ZnO in P42/mnm by BLYP -> lowest optical phonon frequency at Γ (imaginary shown as negative) -26.50 1/cm
WO3 in Pm-3m, +1.6% biaxial strain in the (111) plane, other dimensions held by DFT-PBEsol -> average nearest-neighbor distance 1.924 Å, smallest first-neighbour distance of tungsten 1.924 Å, longest W–neighbour distance in the first coordination sphere 1.924 Å